Calculated properties

ScHf3S6 (001) in C2/m, monoclinic, outermost layer half a layer of Hf, subsurface 3 S | r2SCAN | electron work function: 3.48 eV
Sr2RhO4 in I4/mmm, (101) surface, ending in half a plane of O over Sr | r2SCAN | electron work function: 3.16 eV
Y6As3PSe2 (001) in C2/m, monoclinic, outermost layer As, subsurface Y and Se | r2SCAN | electron work function: 4.60 eV
Sr3Zn3Al in C2/m, (20-1) surface, ending in Sr over 2 Sr | r2SCAN | electron work function: 2.35 eV
ZrCuGeP in P4/nmm, (001) surface, ending in 2 Cu over P | r2SCAN | electron work function: 4.78 eV
TlAgO2 in R-3m, (0001) surface, ending in half a plane of Ag over O | r2SCAN | electron work function: 4.18 eV
La4AsS3 (100) in I4/mmm, tetragonal, outermost layer La4AsS3, subsurface La4AsS3 | r2SCAN+rVV10 | electron work function: 2.30 eV
PdGe2 (110) in Fm-3m, cubic, outermost layer half a layer of PdGe2, subsurface PdGe2 | r2SCAN | electron work function: 4.62 eV
La4ZnGa3 in I4/mmm, (001) surface, ending in 2 La over 2 Ga | r2SCAN | electron work function: 3.18 eV
SrPdSi in P213, (111) surface, ending in Sr over Pd | r2SCAN | electron work function: 3.33 eV
michenerite (BiPdTe), (111) face, outermost layer half a layer of Bi, subsurface 3 Te | r2SCAN+rVV10 | electron work function: 4.64 eV
Sr2Ag2Sn (001) in C2/c, monoclinic, outermost layer 2 Ag, subsurface Sr | r2SCAN | electron work function: 3.66 eV
Sc3Ru3Ge2B (11-20) in P-62m, hexagonal, outermost layer Ru, subsurface 2 Sc and Ge2B | r2SCAN | electron work function: 4.14 eV
Y3HfRh4 (001) in P4/mmm, tetragonal, outermost layer Rh, subsurface Hf | r2SCAN | electron work function: 4.17 eV
Heusler Ni2ZrIn (111), outermost layer Ni, subsurface In | r2SCAN | electron work function: 4.07 eV
AlZrSbO6 (111) in P42nm, tetragonal, outermost layer O, subsurface Sb | r2SCAN | electron work function: 7.06 eV